1. CaCd11Zn4Se16 in No. 121: r²SCAN+rVV10 bulk modulus 55 GPa
2. Ca4OsN4(01-1) surface in No. 2: r2SCAN surface energy 1.0 J/m²
3. Ti3Cu4Al2 in No. 193: r2SCAN net magnetic moment 0.5 μB per atom
4. PdV2O6 in No. 15, neutral vacant O site, O-rich: r2SCAN formation energy 3.5 eV